Simulation summary

Calculations on the gas-phase dissociation Pt(acac)2⁻ → Pt(acac) + acac⁻ (acac: acetylacetonato) with ωB97M-V//ωB97X-D3(BJ) (remark: not checked against measurements) yield an energy of dissociation at 0 K of 2.05 eV.
With ωB97M-V//ωB97X-D3(BJ), we obtain for anion dissociation (PO2H⁻ → P(O)H + O⁻, gas phase) (remark: not checked against measurements) an energy of dissociation at 0 K of 5.43 eV.
With ωB97M-V//ωB97X-D3(BJ), we obtain for the gas-phase dissociation SnMe3(CF3)⁺ → SnMe3 + CF3⁺ (remark: not checked against measurements) an energy of dissociation at 0 K of 2.97 eV.
With ωB97M-V//ωB97X-D3(BJ), we obtain for anion dissociation (BrF4⁻ → BrF3 + F⁻, gas phase) (remark: not checked against measurements) an energy of dissociation at 0 K of 3.03 eV.
Calculations on the gas-phase dissociation GaH2(OSiMe3)⁺ → GaH2 + OSiMe3⁺ (rearranged) with ωB97M-V//ωB97X-D3(BJ) (remark: not checked against measurements) yield an energy of dissociation at 0 K of 1.75 eV.
With ωB97M-V//ωB97X-D3(BJ), we obtain for the gas-phase dissociation Ru(EtCp)Me(CO)⁺ → Ru(EtCp)(CO)⁺ + CH3 (remark: not checked against measurements) an energy of dissociation at 0 K of 1.67 eV.
Calculations on the gas-phase dissociation AsCl2(NHMe)⁻ → AsCl2 + NHMe⁻ with ωB97M-V//ωB97X-D3(BJ) (remark: not checked against measurements) yield an energy of dissociation at 0 K of 3.80 eV.
With ωB97M-V//ωB97X-D3(BJ), we obtain for the gas-phase dissociation MoCp(OH)2⁻ → MoCp(OH) + OH⁻ (remark: not checked against measurements) an energy of dissociation at 0 K of 2.84 eV.
Calculations on the gas-phase dissociation Ru(EtCp)Me(CO)⁻ → Ru(EtCp)(CO) + CH3⁻ with ωB97M-V//ωB97X-D3(BJ) (remark: not checked against measurements) yield an energy of dissociation at 0 K of 3.74 eV.
With ωB97M-V//ωB97X-D3(BJ), we obtain for the gas-phase dissociation Mo(iPrCp)H⁺ → MoH + iPrCp⁺ (rearranged) (remark: not checked against measurements; a ground state's spin is unsure) an energy of dissociation at 0 K of 4.11 eV.
Calculations on the gas-phase dissociation CuCp(CNMe)⁻ → CuCp⁻ + CNMe (CNMe: methyl isocyanide) with ωB97M-V//ωB97X-D3(BJ) (remark: not checked against measurements; a structure keeps a stray imaginary mode; the ion is at best metastable; a dipole-bound anion wouldn't show in this basis) yield an energy of dissociation at 0 K of 1.23 eV.
With ωB97M-V//ωB97X-D3(BJ), we obtain for the gas-phase dissociation Pd(PMe3)⁺ → Pd⁺ + PMe3 (remark: not checked against measurements; unsure, as CCSD(T) disagrees) an energy of dissociation at 0 K of 3.43 eV.
With ωB97M-V//ωB97X-D3(BJ), we obtain for the gas-phase dissociation MoOClI⁻ → MoOCl + I⁻ (remark: not checked against measurements) an energy of dissociation at 0 K of 2.41 eV.
Calculations on the unimolecular decomposition of the free CHF2Cl cation to H + CF2Cl⁺ with ωB97M-V//ωB97X-D3(BJ) (remark: not checked against measurements; may be wrong, to judge by measurements) yield an energy of dissociation at 0 K of 0.82 eV.
With ωB97M-V//ωB97X-D3(BJ), we obtain for loss of neutral CO from W(CO)(N2)⁻ to form W(N2)⁻ in the gas phase (remark: not checked against measurements; spin-contaminated; a ground state's spin is unsure) an energy of dissociation at 0 K of 1.67 eV.
Calculations on the gas-phase dissociation Hf(NMe2)2(OH)2⁺ → Hf(NMe2)2(OH)⁺ + OH with ωB97M-V//ωB97X-D3(BJ) (remark: not checked against measurements) yield an energy of dissociation at 0 K of 4.18 eV.